Relaxed structures from a DFT study of the Ag vacancy at the 1/2⟨110⟩ edge dislocation in Ag (Fm-3m)

They can include metastable forms and reference structures, such as a clean host or a free molecule. Learned potentials proposed many of the starting structures, and made any amorphous part.

The defect in the dipole's cell (Ag743), relaxed in PBEsol with the first 504 atoms held:
743
Lattice="44.7243 0 0 0.0742 28.0606 2.4825 0 0 9.93" pbc="T T T"
Ag 2.851 1.278 0.74
Ag 17.828 1.309 0.727
Ag 5.831 1.37 0.713
Ag 8.823 1.406 0.7
Ag 11.834 1.407 0.698
Ag 14.84 1.382 0.706
Ag 21.371 8.113 0.733
Ag 35.686 0.871 0.828
Ag 38.652 0.923 0.821
Ag 41.619 1.02 0.801
Ag 44.594 1.149 0.772
Ag 20.813 1.187 0.76
Ag 2.205 8.219 0.763
Ag 18.615 8.267 0.823
Ag 4.942 8.344 0.886
Ag 15.89 8.344 0.969
Ag 7.666 8.354 1.034
Ag 10.408 8.318 1.119
Ag 13.159 8.323 1.093
Ag 7.291 3.689 1.427
Ag 10.323 3.689 1.405
Ag 13.361 3.683 1.412
Ag 16.388 3.652 1.448
Ag 22.384 3.413 1.539
Ag 1.283 3.509 1.516
Ag 19.396 3.549 1.497
Ag 4.277 3.631 1.471
Ag 34.165 10.188 1.512
Ag 36.99 10.206 1.524
Ag 39.812 10.262 1.542
Ag 28.304 3.215 1.581
Ag 31.247 3.175 1.585
Ag 34.188 3.17 1.587
Ag 37.128 3.201 1.586
Ag 25.353 3.294 1.567
Ag 40.073 3.27 1.574
Ag 43.03 3.377 1.551
Ag 42.62 10.367 1.566
Ag 0.684 10.513 1.605
Ag 20.121 10.562 1.635
Ag 39.712 17.345 1.584
Ag 3.462 10.659 1.667
Ag 6.243 10.733 1.748
Ag 17.342 10.686 1.708
Ag 42.49 17.479 1.653
Ag 0.55 17.631 1.697
Ag 3.353 17.748 1.724
Ag 6.171 17.817 1.743
Ag 14.646 17.824 1.748
Ag 9.02 10.729 1.817
Ag 11.79 10.718 1.832
Ag 14.562 10.723 1.789
Ag 8.997 17.844 1.758
Ag 11.822 17.844 1.761
Ag 8.808 5.973 2.09
Ag 11.844 5.965 2.076
Ag 14.892 5.957 2.115
Ag 17.975 5.896 2.209
Ag 5.738 5.956 2.161
Ag 41.464 5.625 2.344
Ag 23.972 5.651 2.331
Ag 44.409 5.737 2.311
Ag 21.005 5.773 2.288
Ag 2.676 5.865 2.253
Ag 29.819 5.511 2.363
Ag 32.726 5.492 2.366
Ag 35.631 5.503 2.367
Ag 38.542 5.545 2.361
Ag 26.904 5.562 2.354
Ag 38.371 12.588 2.378
Ag 41.173 12.672 2.41
Ag 43.964 12.809 2.443
Ag 7.437 27.154 2.445
Ag 10.408 27.176 2.444
Ag 13.383 27.163 2.445
Ag 2.026 12.96 2.481
Ag 4.818 13.067 2.527
Ag 40.976 19.775 2.482
Ag 40.269 26.726 2.541
Ag 43.249 26.849 2.509
Ag 1.503 26.981 2.479
Ag 4.472 27.089 2.455
Ag 16.354 27.112 2.452
Ag 7.614 13.105 2.576
Ag 10.404 13.104 2.605
Ag 13.193 13.098 2.594
Ag 15.985 13.076 2.55
Ag 43.745 19.926 2.555
Ag 1.839 20.052 2.575
Ag 4.688 20.14 2.578
Ag 7.549 20.188 2.581
Ag 10.413 20.203 2.584
Ag 13.275 20.193 2.583
Ag 37.287 26.649 2.564
Ag 1.36 1.215 3.238
Ag 4.34 1.331 3.207
Ag 19.32 1.252 3.226
Ag 7.325 1.394 3.187
Ag 10.328 1.41 3.181
Ag 13.339 1.399 3.183
Ag 16.335 1.353 3.197
Ag 31.307 7.837 3.17
Ag 34.17 7.833 3.171
Ag 25.595 7.933 3.179
Ag 28.447 7.867 3.174
Ag 37.033 7.854 3.174
Ag 39.893 7.911 3.177
Ag 22.768 8.042 3.195
Ag 42.737 8.008 3.181
Ag 0.821 8.142 3.21
Ag 39.749 14.986 3.238
Ag 34.2 0.86 3.31
Ag 37.169 0.891 3.308
Ag 40.134 0.966 3.295
Ag 43.105 1.082 3.269
Ag 19.987 8.192 3.252
Ag 3.578 8.291 3.299
Ag 42.539 15.107 3.282
Ag 0.601 15.26 3.319
Ag 17.251 8.322 3.375
Ag 6.304 8.363 3.445
Ag 3.395 15.386 3.351
Ag 6.198 15.457 3.383
Ag 9.004 15.478 3.409
Ag 11.808 15.476 3.415
Ag 14.612 15.46 3.395
Ag 0.195 22.325 3.434
Ag 3.134 22.431 3.405
Ag 6.052 22.502 3.391
Ag 8.961 22.537 3.387
Ag 11.866 22.54 3.388
Ag 14.774 22.515 3.392
Ag 14.527 8.338 3.522
Ag 41.941 22.197 3.485
Ag 9.034 8.334 3.572
Ag 11.785 8.315 3.603
Ag 38.895 22.092 3.571
Ag 5.781 3.67 3.93
Ag 8.806 3.692 3.894
Ag 11.843 3.686 3.887
Ag 14.876 3.675 3.91
Ag 23.871 3.349 4.037
Ag 41.549 3.32 4.047
Ag 44.516 3.442 4.017
Ag 20.892 3.481 4.002
Ag 2.778 3.575 3.977
Ag 17.894 3.609 3.955
Ag 35.578 10.193 3.999
Ag 38.402 10.228 4.015
Ag 41.218 10.309 4.035
Ag 26.83 3.249 4.058
Ag 29.776 3.19 4.066
Ag 32.718 3.168 4.068
Ag 35.658 3.181 4.069
Ag 38.599 3.23 4.064
Ag 44.016 10.436 4.065
Ag 2.073 10.59 4.115
Ag 41.101 17.405 4.104
Ag 18.733 10.634 4.151
Ag 4.852 10.708 4.189
Ag 15.952 10.715 4.233
Ag 43.88 17.557 4.16
Ag 1.949 17.695 4.195
Ag 4.76 17.789 4.216
Ag 7.584 17.835 4.234
Ag 10.41 17.846 4.244
Ag 13.234 17.837 4.239
Ag 43.327 24.556 4.23
Ag 1.575 24.684 4.197
Ag 4.529 24.784 4.176
Ag 7.472 24.844 4.168
Ag 16.298 24.805 4.175
Ag 10.412 24.866 4.168
Ag 13.353 24.854 4.169
Ag 7.633 10.738 4.27
Ag 10.406 10.721 4.314
Ag 13.175 10.72 4.3
Ag 40.337 24.427 4.273
Ag 16.433 5.937 4.64
Ag 7.278 5.972 4.6
Ag 10.327 5.968 4.559
Ag 13.363 5.963 4.571
Ag 19.499 5.839 4.736
Ag 4.199 5.92 4.693
Ag 28.363 5.532 4.842
Ag 31.273 5.498 4.847
Ag 34.178 5.494 4.849
Ag 37.086 5.52 4.848
Ag 25.441 5.602 4.827
Ag 40.001 5.581 4.837
Ag 22.495 5.708 4.795
Ag 42.932 5.678 4.812
Ag 1.173 5.801 4.769
Ag 36.968 12.568 4.845
Ag 39.773 12.623 4.877
Ag 42.57 12.736 4.909
Ag 0.633 12.886 4.944
Ag 39.609 19.711 4.902
Ag 2.988 27.04 4.948
Ag 5.954 27.127 4.931
Ag 14.869 27.143 4.93
Ag 17.839 27.069 4.942
Ag 8.922 27.17 4.926
Ag 11.896 27.174 4.927
Ag 3.421 13.022 4.986
Ag 17.383 13.045 5.007
Ag 6.216 13.094 5.035
Ag 42.354 19.851 5.01
Ag 38.779 26.68 5.037
Ag 41.759 26.784 5.008
Ag 44.739 26.916 4.976
Ag 9.01 13.107 5.078
Ag 11.798 13.101 5.087
Ag 14.588 13.092 5.058
Ag 0.425 19.994 5.052
Ag 3.261 20.101 5.06
Ag 6.118 20.168 5.062
Ag 8.981 20.199 5.065
Ag 11.844 20.201 5.067
Ag 14.705 20.178 5.064
Ag 44.594 1.149 5.736
Ag 20.813 1.187 5.725
Ag 2.851 1.278 5.705
Ag 17.828 1.309 5.692
Ag 5.831 1.37 5.678
Ag 8.823 1.406 5.665
Ag 11.834 1.407 5.663
Ag 14.84 1.382 5.671
Ag 29.877 7.848 5.654
Ag 32.739 7.832 5.652
Ag 35.602 7.84 5.655
Ag 27.019 7.895 5.659
Ag 38.464 7.878 5.658
Ag 24.177 7.982 5.667
Ag 41.318 7.954 5.66
Ag 21.371 8.113 5.698
Ag 44.147 8.07 5.673
Ag 2.206 8.219 5.728
Ag 38.352 14.95 5.695
Ag 41.145 15.039 5.744
Ag 35.686 0.87 5.793
Ag 38.651 0.923 5.786
Ag 41.619 1.02 5.766
Ag 18.615 8.267 5.788
Ag 43.932 15.184 5.784
Ag 1.997 15.329 5.818
Ag 4.796 15.429 5.849
Ag 4.942 8.344 5.851
Ag 15.89 8.344 5.934
Ag 16.013 15.44 5.86
Ag 7.601 15.472 5.88
Ag 10.407 15.479 5.898
Ag 13.21 15.471 5.89
Ag 43.437 22.262 5.939
Ag 1.668 22.382 5.9
Ag 4.594 22.471 5.879
Ag 7.507 22.523 5.871
Ag 10.414 22.542 5.87
Ag 13.32 22.531 5.872
Ag 7.666 8.354 5.999
Ag 40.428 22.137 6.005
Ag 10.408 8.318 6.084
Ag 13.159 8.323 6.058
Ag 4.277 3.631 6.436
Ag 7.291 3.689 6.392
Ag 10.324 3.689 6.37
Ag 13.361 3.683 6.378
Ag 16.388 3.652 6.413
Ag 28.304 3.215 6.546
Ag 25.353 3.294 6.532
Ag 40.073 3.27 6.54
Ag 22.384 3.413 6.504
Ag 43.03 3.377 6.516
Ag 1.283 3.509 6.481
Ag 19.396 3.549 6.462
Ag 34.165 10.188 6.477
Ag 36.99 10.206 6.489
Ag 39.812 10.262 6.507
Ag 42.62 10.367 6.531
Ag 39.712 17.345 6.549
Ag 31.247 3.175 6.55
Ag 34.188 3.17 6.552
Ag 37.128 3.201 6.55
Ag 0.684 10.512 6.57
Ag 20.121 10.562 6.6
Ag 3.462 10.659 6.632
Ag 42.49 17.479 6.618
Ag 8.942 24.859 6.65
Ag 6.243 10.733 6.713
Ag 17.343 10.687 6.673
Ag 0.55 17.631 6.662
Ag 3.353 17.748 6.689
Ag 6.171 17.817 6.708
Ag 8.997 17.844 6.723
Ag 11.822 17.844 6.725
Ag 14.646 17.824 6.713
Ag 41.834 24.489 6.733
Ag 0.092 24.622 6.695
Ag 3.054 24.738 6.667
Ag 6.001 24.819 6.653
Ag 14.825 24.834 6.654
Ag 11.883 24.864 6.651
Ag 9.02 10.73 6.781
Ag 11.79 10.718 6.797
Ag 14.563 10.723 6.754
Ag 38.835 24.379 6.779
Ag 11.843 5.965 7.041
Ag 5.738 5.956 7.126
Ag 8.807 5.973 7.055
Ag 14.893 5.957 7.08
Ag 2.676 5.865 7.218
Ag 17.974 5.896 7.174
Ag 29.819 5.511 7.328
Ag 32.726 5.492 7.331
Ag 35.631 5.503 7.332
Ag 38.542 5.546 7.326
Ag 26.904 5.562 7.319
Ag 41.464 5.625 7.309
Ag 23.972 5.651 7.296
Ag 44.409 5.737 7.276
Ag 21.005 5.773 7.252
Ag 38.371 12.589 7.343
Ag 41.173 12.673 7.375
Ag 43.964 12.809 7.408
Ag 2.026 12.96 7.446
Ag 40.976 19.775 7.447
Ag 1.503 26.981 7.444
Ag 4.472 27.089 7.42
Ag 16.354 27.112 7.416
Ag 7.437 27.154 7.41
Ag 10.408 27.176 7.409
Ag 13.383 27.163 7.411
Ag 4.818 13.067 7.492
Ag 7.614 13.105 7.541
Ag 15.985 13.076 7.515
Ag 43.745 19.926 7.52
Ag 1.839 20.052 7.54
Ag 4.688 20.14 7.543
Ag 7.549 20.188 7.546
Ag 10.413 20.203 7.549
Ag 13.275 20.193 7.548
Ag 37.287 26.649 7.529
Ag 40.269 26.726 7.506
Ag 43.249 26.849 7.474
Ag 10.404 13.104 7.57
Ag 13.192 13.098 7.559
Ag 10.327 1.41 8.146
Ag 13.339 1.398 8.148
Ag 31.307 7.837 8.135
Ag 34.17 7.833 8.136
Ag 25.595 7.933 8.144
Ag 28.447 7.867 8.139
Ag 37.033 7.854 8.139
Ag 39.893 7.911 8.141
Ag 42.737 8.008 8.146
Ag 43.105 1.082 8.234
Ag 1.36 1.215 8.203
Ag 4.34 1.331 8.172
Ag 19.32 1.252 8.191
Ag 7.325 1.394 8.152
Ag 16.335 1.353 8.162
Ag 22.768 8.043 8.16
Ag 0.821 8.142 8.175
Ag 19.987 8.192 8.217
Ag 39.749 14.986 8.203
Ag 42.539 15.107 8.247
Ag 34.2 0.86 8.275
Ag 37.169 0.891 8.273
Ag 40.134 0.966 8.26
Ag 3.578 8.291 8.264
Ag 17.251 8.322 8.34
Ag 0.601 15.26 8.284
Ag 3.395 15.386 8.316
Ag 6.198 15.457 8.348
Ag 6.304 8.363 8.41
Ag 9.004 15.478 8.374
Ag 11.808 15.476 8.38
Ag 14.612 15.46 8.36
Ag 41.941 22.198 8.45
Ag 0.196 22.325 8.399
Ag 3.134 22.43 8.37
Ag 6.052 22.502 8.356
Ag 8.961 22.537 8.352
Ag 11.866 22.54 8.353
Ag 14.774 22.515 8.357
Ag 9.034 8.333 8.537
Ag 14.527 8.338 8.487
Ag 38.895 22.092 8.536
Ag 11.785 8.315 8.568
Ag 2.778 3.575 8.942
Ag 17.894 3.609 8.92
Ag 5.782 3.67 8.895
Ag 8.805 3.692 8.86
Ag 11.843 3.686 8.852
Ag 14.877 3.675 8.874
Ag 26.83 3.249 9.023
Ag 29.776 3.19 9.031
Ag 32.718 3.168 9.033
Ag 35.658 3.181 9.034
Ag 38.599 3.23 9.029
Ag 23.871 3.349 9.002
Ag 41.55 3.319 9.012
Ag 44.516 3.442 8.982
Ag 20.893 3.481 8.967
Ag 35.578 10.193 8.964
Ag 38.402 10.228 8.98
Ag 41.218 10.309 9
Ag 44.016 10.436 9.03
Ag 2.073 10.59 9.08
Ag 18.732 10.634 9.116
Ag 41.101 17.405 9.068
Ag 43.88 17.557 9.124
Ag 4.529 24.783 9.141
Ag 7.472 24.844 9.133
Ag 16.298 24.805 9.14
Ag 10.413 24.866 9.133
Ag 13.353 24.854 9.134
Ag 4.852 10.708 9.154
Ag 7.633 10.737 9.235
Ag 15.952 10.715 9.198
Ag 1.949 17.695 9.159
Ag 4.761 17.789 9.18
Ag 7.584 17.835 9.198
Ag 10.41 17.847 9.208
Ag 13.234 17.837 9.203
Ag 40.337 24.427 9.238
Ag 43.327 24.556 9.195
Ag 1.575 24.684 9.162
Ag 10.405 10.721 9.279
Ag 13.175 10.721 9.265
Ag 10.328 5.968 9.524
Ag 13.363 5.963 9.535
Ag 16.434 5.937 9.606
Ag 7.278 5.973 9.566
Ag 1.173 5.801 9.734
Ag 19.5 5.839 9.701
Ag 4.199 5.92 9.658
Ag 28.363 5.532 9.807
Ag 31.273 5.498 9.812
Ag 34.178 5.494 9.814
Ag 37.086 5.52 9.813
Ag 25.441 5.602 9.792
Ag 40.001 5.581 9.802
Ag 22.495 5.708 9.76
Ag 42.932 5.678 9.777
Ag 36.968 12.568 9.81
Ag 39.773 12.623 9.842
Ag 42.57 12.736 9.874
Ag 0.633 12.886 9.909
Ag 39.609 19.711 9.866
Ag 44.739 26.916 9.94
Ag 2.988 27.04 9.912
Ag 5.954 27.127 9.895
Ag 14.869 27.143 9.894
Ag 17.839 27.069 9.906
Ag 8.921 27.17 9.89
Ag 11.896 27.174 9.892
Ag 3.421 13.022 9.951
Ag 17.383 13.045 9.972
Ag 6.216 13.094 10
Ag 9.01 13.106 10.043
Ag 14.588 13.092 10.023
Ag 42.354 19.851 9.974
Ag 0.425 19.994 10.016
Ag 3.261 20.101 10.024
Ag 6.118 20.168 10.026
Ag 8.981 20.199 10.029
Ag 11.844 20.201 10.031
Ag 14.705 20.178 10.028
Ag 38.779 26.68 10.001
Ag 41.759 26.784 9.972
Ag 11.798 13.101 10.052
Ag 29.877 7.848 10.619
Ag 32.739 7.832 10.617
Ag 35.602 7.84 10.62
Ag 27.019 7.895 10.624
Ag 38.464 7.878 10.623
Ag 24.177 7.982 10.632
Ag 41.318 7.954 10.625
Ag 44.147 8.07 10.638
Ag 38.352 14.95 10.66
Ag 41.145 15.039 10.708
Ag 43.932 15.184 10.748
Ag 1.997 15.329 10.782
Ag 4.796 15.429 10.813
Ag 16.014 15.439 10.824
Ag 7.601 15.472 10.844
Ag 4.595 22.471 10.843
Ag 7.507 22.523 10.835
Ag 10.414 22.542 10.834
Ag 13.32 22.531 10.836
Ag 10.406 15.479 10.862
Ag 13.21 15.471 10.854
Ag 43.437 22.262 10.903
Ag 1.668 22.382 10.864
Ag 40.428 22.137 10.969
Ag 3.054 24.739 11.631
Ag 6.002 24.819 11.617
Ag 14.825 24.834 11.618
Ag 8.943 24.859 11.614
Ag 11.883 24.864 11.615
Ag 38.835 24.379 11.743
Ag 41.834 24.489 11.697
Ag 0.092 24.622 11.659
Ag 26.769 0.936 0.817
Ag 29.733 0.874 0.825
Ag 32.708 0.855 0.824
Ag 23.8 1.046 0.792
Ag 28.517 10.227 1.528
Ag 31.339 10.197 1.513
Ag 25.703 10.293 1.553
Ag 22.904 10.409 1.585
Ag 25.849 17.394 1.598
Ag 23.08 17.535 1.67
Ag 20.287 17.672 1.711
Ag 17.473 17.77 1.732
Ag 32.724 19.727 2.129
Ag 29.899 19.731 2.175
Ag 35.496 19.691 2.199
Ag 32.761 12.561 2.336
Ag 35.565 12.56 2.349
Ag 38.236 19.676 2.343
Ag 27.155 12.621 2.385
Ag 29.957 12.58 2.35
Ag 24.356 12.712 2.423
Ag 21.567 12.855 2.459
Ag 18.78 12.997 2.501
Ag 24.735 19.816 2.517
Ag 25.299 26.734 2.533
Ag 22.307 26.883 2.5
Ag 19.326 27.015 2.47
Ag 21.866 19.965 2.569
Ag 19.01 20.08 2.579
Ag 16.144 20.154 2.58
Ag 28.27 26.647 2.559
Ag 31.266 26.621 2.567
Ag 34.284 26.623 2.568
Ag 31.371 14.945 3.148
Ag 34.159 14.932 3.149
Ag 36.953 14.934 3.186
Ag 25.787 15.023 3.243
Ag 28.58 14.969 3.184
Ag 28.249 0.901 3.305
Ag 31.219 0.862 3.306
Ag 25.284 0.988 3.288
Ag 22.308 1.114 3.257
Ag 22.997 15.148 3.292
Ag 20.211 15.3 3.331
Ag 17.416 15.408 3.362
Ag 20.637 22.352 3.425
Ag 17.695 22.452 3.402
Ag 26.681 21.985 3.525
Ag 23.621 22.209 3.47
Ag 29.746 22.084 3.648
Ag 35.821 22.06 3.646
Ag 32.78 22.074 3.669
Ag 29.986 17.332 3.931
Ag 32.76 17.322 3.911
Ag 35.536 17.302 3.945
Ag 29.927 10.207 4
Ag 32.752 10.19 3.992
Ag 24.3 10.342 4.05
Ag 27.108 10.252 4.021
Ag 38.318 17.311 4.023
Ag 27.214 17.354 4.006
Ag 21.51 10.483 4.09
Ag 24.446 17.438 4.111
Ag 21.67 17.595 4.175
Ag 18.874 17.724 4.204
Ag 16.059 17.803 4.223
Ag 22.234 24.58 4.216
Ag 19.255 24.713 4.19
Ag 28.207 24.338 4.306
Ag 34.299 24.346 4.341
Ag 25.238 24.416 4.252
Ag 31.261 24.354 4.342
Ag 37.327 24.351 4.316
Ag 28.595 19.712 4.64
Ag 31.355 19.731 4.6
Ag 34.125 19.712 4.63
Ag 36.874 19.673 4.748
Ag 28.556 12.591 4.846
Ag 31.36 12.563 4.822
Ag 34.163 12.556 4.822
Ag 25.753 12.653 4.885
Ag 22.959 12.775 4.923
Ag 20.174 12.932 4.963
Ag 25.934 19.706 4.954
Ag 23.216 19.883 5.031
Ag 29.761 26.631 5.047
Ag 26.78 26.686 5.032
Ag 23.808 26.803 4.993
Ag 20.82 26.948 4.964
Ag 20.418 20.025 5.058
Ag 17.572 20.122 5.062
Ag 32.78 26.627 5.052
Ag 35.79 26.632 5.05
Ag 29.979 14.943 5.642
Ag 32.768 14.934 5.626
Ag 35.557 14.928 5.647
Ag 27.184 14.971 5.695
Ag 26.769 0.94 5.784
Ag 29.736 0.877 5.792
Ag 32.71 0.857 5.79
Ag 23.796 1.052 5.758
Ag 24.389 15.068 5.752
Ag 21.607 15.228 5.797
Ag 18.816 15.363 5.83
Ag 22.114 22.294 5.926
Ag 19.16 22.408 5.894
Ag 16.233 22.487 5.877
Ag 25.131 22.15 5.99
Ag 28.192 22.066 6.083
Ag 31.271 22.077 6.147
Ag 34.299 22.064 6.147
Ag 37.355 22.065 6.098
Ag 28.608 17.323 6.438
Ag 31.384 17.318 6.394
Ag 34.153 17.311 6.403
Ag 28.517 10.222 6.491
Ag 31.34 10.193 6.476
Ag 25.702 10.289 6.517
Ag 36.929 17.297 6.464
Ag 22.902 10.407 6.551
Ag 25.833 17.359 6.556
Ag 23.064 17.522 6.637
Ag 20.278 17.67 6.675
Ag 17.47 17.77 6.698
Ag 23.73 24.514 6.714
Ag 20.74 24.655 6.683
Ag 17.775 24.764 6.662
Ag 29.733 24.343 6.81
Ag 32.783 24.35 6.828
Ag 35.816 24.342 6.816
Ag 26.721 24.389 6.779
Ag 30.016 19.711 7.103
Ag 32.761 19.722 7.088
Ag 35.512 19.691 7.164
Ag 27.153 12.608 7.349
Ag 29.957 12.568 7.314
Ag 32.76 12.557 7.301
Ag 35.565 12.559 7.314
Ag 27.309 19.688 7.314
Ag 38.242 19.675 7.308
Ag 24.355 12.705 7.389
Ag 21.568 12.859 7.426
Ag 19.328 27.014 7.433
Ag 18.781 12.999 7.467
Ag 24.598 19.811 7.508
Ag 21.829 19.966 7.542
Ag 18.998 20.081 7.547
Ag 16.141 20.155 7.546
Ag 31.271 26.627 7.532
Ag 34.288 26.626 7.536
Ag 28.273 26.658 7.528
Ag 25.292 26.752 7.5
Ag 22.312 26.882 7.46
Ag 31.372 14.934 8.112
Ag 34.16 14.93 8.115
Ag 28.581 14.95 8.144
Ag 22.306 1.118 8.225
Ag 36.953 14.934 8.153
Ag 25.788 15.011 8.208
Ag 28.252 0.901 8.272
Ag 31.221 0.861 8.273
Ag 25.286 0.988 8.256
Ag 23.004 15.155 8.261
Ag 20.217 15.305 8.297
Ag 17.418 15.41 8.328
Ag 23.597 22.238 8.434
Ag 20.627 22.36 8.391
Ag 17.692 22.454 8.366
Ag 26.645 22.097 8.534
Ag 29.726 22.062 8.605
Ag 32.778 22.068 8.636
Ag 35.817 22.059 8.614
Ag 29.998 17.307 8.891
Ag 32.766 17.317 8.877
Ag 35.538 17.302 8.912
Ag 29.927 10.206 8.967
Ag 32.752 10.19 8.958
Ag 24.301 10.343 9.017
Ag 27.108 10.251 8.988
Ag 27.226 17.332 8.987
Ag 38.319 17.31 8.99
Ag 21.51 10.486 9.055
Ag 24.463 17.453 9.092
Ag 21.683 17.607 9.143
Ag 18.882 17.729 9.171
Ag 16.062 17.803 9.189
Ag 25.215 24.454 9.228
Ag 22.224 24.595 9.182
Ag 19.252 24.716 9.154
Ag 28.224 24.348 9.281
Ag 31.255 24.343 9.302
Ag 34.298 24.343 9.308
Ag 37.328 24.351 9.282
Ag 31.39 19.718 9.582
Ag 34.139 19.71 9.601
Ag 28.687 19.668 9.672
Ag 36.879 19.673 9.716
Ag 28.555 12.594 9.813
Ag 31.358 12.565 9.788
Ag 34.161 12.559 9.788
Ag 25.755 12.657 9.853
Ag 22.961 12.781 9.889
Ag 20.176 12.935 9.928
Ag 20.816 26.954 9.929
Ag 26.03 19.745 9.975
Ag 23.259 19.903 10.02
Ag 20.433 20.031 10.03
Ag 17.576 20.123 10.03
Ag 29.768 26.631 10.014
Ag 32.779 26.623 10.016
Ag 35.789 26.631 10.016
Ag 26.784 26.688 10.001
Ag 23.799 26.816 9.965
Ag 32.76 14.942 10.593
Ag 35.553 14.931 10.613
Ag 29.974 14.953 10.61
Ag 27.185 14.989 10.663
Ag 24.394 15.079 10.717
Ag 21.611 15.235 10.762
Ag 18.818 15.364 10.794
Ag 16.232 22.487 10.843
Ag 22.105 22.303 10.892
Ag 19.156 22.41 10.86
Ag 25.103 22.171 10.952
Ag 28.172 21.996 11.067
Ag 31.243 22.06 11.109
Ag 34.287 22.063 11.114
Ag 37.351 22.067 11.063
Ag 31.358 17.341 11.364
Ag 34.139 17.317 11.371
Ag 36.923 17.298 11.429
Ag 28.585 17.362 11.429
Ag 17.773 24.764 11.628
Ag 26.729 24.356 11.737
Ag 23.715 24.52 11.689
Ag 20.734 24.658 11.651
Ag 29.723 24.33 11.77
Ag 32.77 24.342 11.789
Ag 35.813 24.342 11.779
